AgInPo4Zn2 in I-42m, no. 121 by r²SCAN → B0 39 GPa
NiPdTe(001) surface in P4/nmm, no. 129, non-spin-polarized by r²SCAN → vacuum work function 4.4 eV
AlGa5Ti4 in P4/m, no. 83 by r²SCAN → E_f -0.5 eV/atom
Sc4Zn in C2/m, no. 12 by PBEsol → net magnetic moment μ 0.0 Bohr magnetons per atom
AlC2Ta2Ti in P63/mmc, no. 194 by the Boltzmann equation for a metal (on r2SCAN's electron-phonon coupling, with PBEsol's spin-orbit correction) → r2SCAN electron mean free path at 300 K, including any spin-orbit correction 10.6 nm, resistivity due to electron-phonon scattering at 300 K 20.21 uOhm cm, ρ(300 K) for 8 nm × 8 nm wire (r2SCAN, SOC-corrected where applicable) 28.0 uOhm cm, Drude relaxation time at 300 K (r2SCAN, with any spin-orbit correction) 17.3 fs, ρ_max/ρ_min over directions (r2SCAN, SOC-corrected where applicable) 3.67, ρph(300 K) along the best-conducting direction (r2SCAN, SOC-corrected where applicable) 15.31 uOhm cm
PdBi in P21/c by r²SCAN → volumetric mass density 12.23 g/cc, E_coh 3.45 eV/atom, N(EF) 0.44 per eV per atom; vs experimental value: PdBi (sobolevskite, P63/mmc): density 11.88 g/cm³ (X-ray density)
defect chalcopyrite Ga2HgTe4 by r2SCAN+rVV10 → shear modulus 19 GPa, elastic modulus 47 GPa
AlNdO4Sr in I4mm, no. 107 by r²SCAN → E_f -3.4 eV/atom